DFT results

| crystal | space group | system | theory | remark | result |
|---|---|---|---|---|---|
| BaZrGe2 | Pmn21 | +1% uniaxial strain along [010] | MACE-MPA-0 (machine-learned potential) | - | strain energy 0.496 meV/atom; uniaxial stress σ (positive in tension) 0.632 GPa |
| Sn3GeO8 | Immm | +0.5% biaxial strain in the (100) plane | SevenNet-l3i5+D3(BJ) (machine-learned potential) | - | strain energy 0.518 meV/atom; mean in-plane stress (negative in compression) 1.397 GPa |
| ReWS4 | - | ultrathin sheet, -1% uniaxial strain along a shortest lattice vector | MACE-MPA-0 (machine-learned potential) | - | strain energy 0.915 meV/atom; uniaxial stress (tension positive) -0.991 N/m |
| trigonal GaInP2 | P3m1, trigonal | +0.8% biaxial strain in the (0001) plane | DFT (PBEsol) | - | strain energy 1.314 meV/atom; mean in-plane stress (negative in compression) 1.231 GPa |
| orthorhombic Al2NiTi | Pmc2_1, orthorhombic | +2% biaxial strain in the (100) plane | PET-MAD-S 1.6 (machine-learned potential) | - | strain energy 6.948 meV/atom; mean in-plane stress (negative in compression) 3.555 GPa |
| Ru2Ir2Cu3Al7 | P4mm | +2.4% biaxial strain in the (100) plane, other dimensions held | DFT (PBE) | doubtful | strain energy 16.38 meV/atom |
| orthorhombic Mo3WS8 | Imm2, orthorhombic | -1.5% biaxial strain in the (010) plane, other dimensions held | optB88-vdW | - | strain energy 7.181 meV/atom; mean in-plane stress (negative in compression) -4.252 GPa |
| trigonal AlBN2 | P3m1, trigonal | +3% biaxial strain in the (0001) plane | PET-MAD-S 1.6 (machine-learned potential) | - | strain energy 25.26 meV/atom; mean in-plane stress (negative in compression) 15.20 GPa |
| orthorhombic MoW | Cmme, orthorhombic | -0.8% biaxial strain in the (001) plane | EAM (force field) | - | strain energy 3.323 meV/atom; mean in-plane stress (negative in compression) -4.263 GPa |
| tetragonal Pd2CaAs2 | I4/mmm, tetragonal | -3% biaxial strain in the (001) plane | DFT (r2SCAN) | doubtful | strain energy 13.79 meV/atom |
| orthorhombic K4Sb2O5 | Amm2, orthorhombic | -2.4% uniaxial strain along [001] | PET-OMat-S (machine-learned potential) | - | strain energy 1.167 meV/atom; uniaxial stress σ (positive in tension) -0.724 GPa |
| monoclinic Sn3GeSi8 | Cm, monoclinic | +2% uniaxial strain along [010], other dimensions held | PET-OMAD-S (machine-learned potential) | - | strain energy 3.400 meV/atom; uniaxial stress σ (positive in tension) 2.290 GPa |
| tetragonal MoVC2 | P4/mmm, tetragonal | +2.25% biaxial strain in the (110) plane | PET-OMAD-S (machine-learned potential) | - | strain energy 19.07 meV/atom; mean in-plane stress (negative in compression) 13.52 GPa |
| monoclinic CoIrMn2 | C2/m, monoclinic | +3% biaxial strain in the (001) plane | PET-OMat-S (machine-learned potential) | not the ground state | strain energy 11.52 meV/atom; mean in-plane stress (negative in compression) 6.148 GPa |
| cubic SnCsBr3 | - | -1% biaxial strain in the (110) plane | PET-OMAD-S (machine-learned potential) | - | strain energy 0.854 meV/atom; mean in-plane stress (negative in compression) -0.361 GPa |
| Cd2HgSTe2 | Imm2 | +1.6% uniaxial strain along [001], other dimensions held | DFT (r2SCAN) | - | strain energy 1.108 meV/atom; uniaxial stress σ (positive in tension) 0.850 GPa |
| monoclinic Ge5Sn | P2/m, monoclinic | +2.4% biaxial strain in the (001) plane | GFN1-xTB (tight binding) | - | strain energy 10.19 meV/atom; mean in-plane stress (negative in compression) 2.680 GPa |
| trigonal Hf5S2Se8 | P-3m1, trigonal | +3% biaxial strain in the (0001) plane, other dimensions held | PBE+D3(BJ) | doubtful | strain energy 18.58 meV/atom |
| Sb2Te3 | - | ultrathin sheet, -1% biaxial strain in its plane | PET-MAD-S 1.6 (machine-learned potential) | - | strain energy 1.303 meV/atom; average in-plane stress (tensile positive) -0.673 N/m |
| monoclinic MoVTaO8 | Cm, monoclinic | -1% uniaxial strain along [001] | PET-OMat-S (machine-learned potential) | - | strain energy 0.487 meV/atom; uniaxial stress σ (positive in tension) -1.185 GPa |
| monoclinic Ni5PtGe2Si4 | Pm, monoclinic | +1.5% biaxial strain in the (010) plane | MACE-MPA-0 (machine-learned potential) | - | strain energy 3.485 meV/atom; mean in-plane stress (negative in compression) 2.836 GPa |
| Sc4In3N7 | R-3m | +2% biaxial strain in the (0001) plane, other dimensions held | DFT (PBE) | - | strain energy 12.98 meV/atom; mean in-plane stress (negative in compression) 8.502 GPa |
| MnCoNi6 | C2/m | +0.5% biaxial strain in the (001) plane | MACE-MPA-0 (machine-learned potential) | - | strain energy 0.535 meV/atom; mean in-plane stress (negative in compression) 1.517 GPa |
| orthorhombic MoTiSi4 | F222, orthorhombic | -1% uniaxial strain along [100] | MACE-MPA-0 (machine-learned potential) | - | strain energy 1.378 meV/atom; uniaxial stress σ (positive in tension) -3.241 GPa |
| YGe2SbTe5 | P3m1 | +1.5% biaxial strain in the (0001) plane, other dimensions held | rev-vdW-DF2 | - | strain energy 3.875 meV/atom; mean in-plane stress (negative in compression) 1.357 GPa |
| In2CS | R3m | -2% biaxial strain in the (0001) plane | DFT (PBEsol) | - | strain energy 10.07 meV/atom; mean in-plane stress (negative in compression) -3.945 GPa |
| monoclinic Ga6Se7 | P2_1/m, monoclinic | +1.5% biaxial strain in the (001) plane | DFT (PBEsol) | - | strain energy 2.644 meV/atom; mean in-plane stress (negative in compression) 1.410 GPa |
| spinel-type AlFe2O4 | - | +1.5% biaxial strain in the (111) plane | CHGNet 0.3.0 (machine-learned potential) | doubtful: the cells may differ in a second way, such as a distortion that only some of them made, so their differences needn't come from the stated change | strain energy -2.290 meV/atom; mean in-plane stress (negative in compression) 2.170 GPa |
| orthorhombic Ni4GeSi3 | Amm2, orthorhombic | +0.75% biaxial strain in the (001) plane | MACE-MPA-0 (machine-learned potential) | - | strain energy 1.128 meV/atom; mean in-plane stress (negative in compression) 1.993 GPa |
| Fe2ZrSi2 | I4/mmm | +2.4% biaxial strain in the (001) plane, other dimensions held | MACE-MPA-0 (machine-learned potential) | - | strain energy 16.03 meV/atom; mean in-plane stress (negative in compression) 7.396 GPa |
| orthorhombic InSb | Pmmn, orthorhombic | +1% biaxial strain in the (100) plane | MACE-MPA-0 (machine-learned potential) | - | strain energy 0.763 meV/atom; mean in-plane stress (negative in compression) 0.422 GPa |
| trigonal NbTaHfC3 | P3m1, trigonal | -2% uniaxial strain along [0001] | MACE-MPA-0 (machine-learned potential) | - | strain energy 7.078 meV/atom; uniaxial stress σ (positive in tension) -9.708 GPa |